Simulation summary

Q: What does r2SCAN give for Rh12Pt2As7 (R-3)?
A: The G-modulus is 80 GPa and the E-modulus is 212 GPa.

Task: estimate the r2SCAN result for ZnIn(PO4)(SO4) (I-4m2, tetragonal).
Answer: G-modulus 47 GPa and E-modulus 127 GPa

Task: estimate the r2SCAN result for Y8O10(O2)F2 (Cm).
Answer: G-modulus 57 GPa and E-modulus 152 GPa

Q: What does r2SCAN give for HfMn2Al5 (I4/mmm, tetragonal)?
A: The G-modulus is 93 GPa and the E-modulus is 216 GPa.

Q: What does r2SCAN give for La4Si4O13 (P21, monoclinic)?
A: The G-modulus is 47 GPa and the E-modulus is 123 GPa.

Task: estimate the r2SCAN result for Hf5Te4 (I4/m).
Answer: G-modulus 38 GPa and E-modulus 98 GPa

Task: estimate the r2SCAN result for SrTe2O7 (P31, trigonal).
Answer: G-modulus 73 GPa and E-modulus 179 GPa

Q: What does r2SCAN+rVV10 give for Cs2Cu2TiSnO6 (P2/c, monoclinic)?
A: The G-modulus is 10 GPa and the E-modulus is 27 GPa.

Q: What does r2SCAN+U+rVV10 give for TlCu2VO5 (P4mm, tetragonal)?
A: The G-modulus is 25 GPa and the E-modulus is 64 GPa.

Q: What does r2SCAN give for GdGe39PSe8S31 (P1, triclinic)?
A: The G-modulus is 17 GPa and the E-modulus is 41 GPa.

Task: estimate the r2SCAN result for LaLuB2O6 (P-1, triclinic).
Answer: G-modulus 87 GPa and E-modulus 222 GPa

Task: estimate the r2SCAN result for LaTaO4 (C2/c).
Answer: G-modulus 60 GPa and E-modulus 156 GPa

Task: estimate the r2SCAN result for Ti3Fe2Hg2 (I4/mmm, tetragonal).
Answer: G-modulus 36 GPa and E-modulus 98 GPa

Task: estimate the r2SCAN+rVV10 result for half-Heusler LiCdP (F-43m, cubic).
Answer: G-modulus 41 GPa and E-modulus 100 GPa

Task: estimate the r2SCAN result for Tl2Pb2Te3 (R-3m, rhombohedral).
Answer: G-modulus 17 GPa and E-modulus 42 GPa

Task: estimate the r2SCAN result for full-Heusler Ni2HfSn.
Answer: G-modulus 57 GPa and E-modulus 153 GPa

Q: What does r2SCAN+rVV10 give for MgTe (P-3m1, trigonal)?
A: The G-modulus is 9 GPa and the E-modulus is 24 GPa.

Q: What does r2SCAN give for Ra2InPaO6 (P4/mmm)?
A: The G-modulus is 68 GPa and the E-modulus is 173 GPa.

Q: What does r2SCAN give for CaPt6Hg3B2 (P6/mmm, hexagonal)?
A: The G-modulus is 38 GPa and the E-modulus is 104 GPa.

Q: What does r2SCAN+rVV10 give for LiMgCd2InS5 (Pm, monoclinic)?
A: The G-modulus is 14 GPa and the E-modulus is 38 GPa.

Task: estimate the r2SCAN result for NiP4 (P21/c, monoclinic).
Answer: G-modulus 59 GPa and E-modulus 149 GPa

Task: estimate the r2SCAN result for Co4SiP3 (Pm).
Answer: G-modulus 129 GPa and E-modulus 320 GPa

Q: What does r2SCAN give for Zr15WO9N16 (R3)?
A: The G-modulus is 96 GPa and the E-modulus is 244 GPa.

Task: estimate the r2SCAN+rVV10 result for CsNO3 (Pmmn, orthorhombic).
Answer: G-modulus 12 GPa and E-modulus 32 GPa